Computed values

DFT-PBEsol run on chromium adatom on copper (110) (remark: the same calculation in r2SCAN+rVV10 missed its lab check on barriers) finished: lowest hopping diffusion barrier = 0.184 eV, hopping diffusion barrier E_hop along the next-easiest direction after the easiest = 1.247 eV, activation energy for adatom exchange with a surface atom = 0.299 eV
RPBE run on a single Cr adatom on W(100) (remark: the same calculation in r2SCAN+rVV10 missed its lab check on barriers; functionals disagree on its spin) finished: lowest hopping diffusion barrier = 0.931 eV, hopping diffusion barrier E_hop along the next-easiest direction after the easiest = 1.058 eV, activation energy for adatom exchange with a surface atom = 1.740 eV
r²SCAN+rVV10 run on individual Y atom on an uncovered TiN(100) substrate (remark: this method missed its lab check on barriers; the program warned about an electronic state) finished: lowest hopping diffusion barrier = 0.226 eV
DFT-PBEsol run on lone vanadium adatom on monolayer MoTe₂ (remark: the same calculation in r2SCAN+rVV10 missed its lab check on barriers; a closer site of lower spin may have been missed) finished: lowest hopping diffusion barrier = 0.615 eV
rev-vdW-DF2 run on one Zn adatom on a bare (010)-oriented NiSi surface (Pnma cell with its shortest axis along b) (remark: the same calculation in r2SCAN+rVV10 missed its lab check on barriers; probably depends on the cell's size; the thin slab distorts; the surface is metastable, as it has a lower form) finished: lowest hopping diffusion barrier = 0.289 eV, hopping diffusion barrier E_hop along the next-easiest direction after the easiest = 0.831 eV
r²SCAN+rVV10 run on single Cu adatom on a pseudomorphic Cu bilayer on the Mo(110) surface (remark: not checked against measurements; the search for paths was incomplete; a lower route may have been missed; it may sink or react before it hops; the adatom is partly embedded, or the surface buckles under it; the added element's arrangement is assumed) finished: lowest hopping diffusion barrier = 0.217 eV, hopping diffusion barrier E_hop along the next-easiest direction after the easiest = 0.280 eV
r²SCAN+rVV10 run on individual Ru adatom on Ir(111) in the presence of 0.25 ML of coadsorbed O (remark: not checked against measurements; the search for paths was incomplete; a lower site may have been missed; the adatom is metastable, as it's lower once it enters or rearranges the surface; it may sink or react before it hops; the added element's arrangement is assumed) finished: lowest hopping diffusion barrier = 1.055 eV
rev-vdW-DF2 run on lone S adatom on an octahedrally coordinated (1T) SnS₂ monolayer (remark: the same calculation in r2SCAN+rVV10 missed its lab check on barriers) finished: lowest hopping diffusion barrier = 0.629 eV
r²SCAN+rVV10 run on adsorbed Ag monomer on compressively strained Ru(0001) (3%, biaxial) (remark: not checked against measurements) finished: lowest hopping diffusion barrier = 0.062 eV
r²SCAN+rVV10 run on Co₁ on 3% biaxially strained (tensile) monolayer WS₂ (remark: this method missed its lab check on barriers) finished: lowest hopping diffusion barrier = 0.769 eV
DFT-PBEsol run on palladium adatom on aluminum (111) (remark: the same calculation in r2SCAN+rVV10 missed its lab check on barriers) finished: lowest hopping diffusion barrier = 0.036 eV
r²SCAN+rVV10 run on individual Cu adatom on Pt(111) in the presence of 0.25 ML of coadsorbed S (remark: not checked against measurements; the program warned about an electronic state; the added element's arrangement is assumed) finished: lowest hopping diffusion barrier = 0.310 eV
r²SCAN+rVV10 run on a single Cu adatom on monolayer 1T-PtS2 (remark: this method missed its lab check on barriers; may depend on the cell and k-mesh) finished: lowest hopping diffusion barrier = 0.260 eV
DFT-PBEsol run on single Si adatom on α-quartz SiO2(0001) with 9.7 geminal silanols per nm² (remark: the same calculation in r2SCAN+rVV10 missed its lab check on barriers; the adatom is only metastable, as it can react with the surface) finished: lowest hopping diffusion barrier = 0.768 eV
rev-vdW-DF2 run on adsorbed V monomer on clean θ-TaN(0001) (Ta-terminated) (remark: the same calculation in r2SCAN+rVV10 missed its lab check on barriers) finished: lowest hopping diffusion barrier = 0.125 eV
DFT-PBEsol run on one Bi adatom on Si(111):F (one F on each surface Si) (remark: the same calculation in r2SCAN+rVV10 missed its lab check on barriers; the adatom is metastable, as it's lower once it enters or rearranges the surface; an idealized termination) finished: lowest hopping diffusion barrier = 0.004 eV
rev-vdW-DF2 run on single Pd adatom on diamond(111):H with every top C atom bearing one H (remark: the same calculation in r2SCAN+rVV10 missed its lab check on barriers) finished: lowest hopping diffusion barrier = 0.044 eV
r²SCAN+rVV10 run on boron adatom on iron (100) (remark: this method missed its lab check on barriers) finished: lowest hopping diffusion barrier = 1.484 eV
r²SCAN+rVV10 run on fluorine adatom on gold (111) (remark: this method missed its lab check on barriers) finished: lowest hopping diffusion barrier = 0.104 eV
DFT-PBEsol run on tin adatom on palladium (111) (remark: the same calculation in r2SCAN+rVV10 missed its lab check on barriers) finished: lowest hopping diffusion barrier = 0.137 eV
rev-vdW-DF2 run on individual Na atom on an uncovered TaC(100) substrate (remark: the same calculation in r2SCAN+rVV10 missed its lab check on barriers; the program warned about an electronic state) finished: lowest hopping diffusion barrier = 0.101 eV
RPBE run on magnesium adatom on tantalum (100) (remark: the same calculation in r2SCAN+rVV10 missed its lab check on barriers) finished: lowest hopping diffusion barrier = 0.412 eV
rev-vdW-DF2 run on individual Bi atom on an uncovered GaAs(110) substrate (remark: the same calculation in r2SCAN+rVV10 missed its lab check on barriers) finished: lowest hopping diffusion barrier = 0.325 eV, hopping diffusion barrier E_hop along the next-easiest direction after the easiest = 1.219 eV
r²SCAN+rVV10 run on single Fe adatom on 4H-SiC(0001), with one H on each top Si atom (remark: this method missed its lab check on barriers; the search for paths was incomplete; a saddle lies slightly off the traced path) finished: lowest hopping diffusion barrier = 0.759 eV